DFT results

When hydrogen replacing sulfur (HS) in ordered ZnSe0.25S0.75 (space group P-43m, #215) (atomically ordered alloy) is calculated with DFT-r2SCAN, the Bader charge of the H atom in charge state +1 is -0.45 e and the Bader charge of the H atom in charge state -1 is -0.45 e.